DFT results

r²SCAN+rVV10 run on CsLa3Pd2Te3 (P-3m1) finished: atomic volume = 33.7 A^3/atom
optB86b-vdW run on CuBeTe2 (P-4m2, no. 115) finished: atomic volume = 23.6 A^3/atom
DFT-r2SCAN run on Ca5V3O13 (P-6, no. 174) finished: incompressibility = 69 GPa
DFT-r2SCAN run on MnPt2Zn2Al2 (R-3m) finished: magnetic moment = 0.00 μB/atom
r²SCAN+U+rVV10 run on Sr4CuO2(O2)3 (Cc, no. 9) finished: magnetic moment = 0.00 μB/atom
HSEsol run on Cd2ScTaO6 (P-31c, no. 163) finished: calculated VBM–CBM gap = 4.37 eV
r²SCAN+rVV10 run on Cd2TeS (R3m) finished: magnetic moment = 0.00 μB/atom
DFT-r2SCAN run on ordered Mn2Ge0.5Si0.5 (P4mm, no. 99) finished: maximum magnetic moment on an individual atom = 3.74 μB, saturation magnetic polarisation J_s = 0.00 T, spin polarization ratio at the Fermi energy (absolute value) = 0.00 %, ferromagnetic stabilization energy relative to the lowest competing magnetic order = -25.9 meV per magnetic atom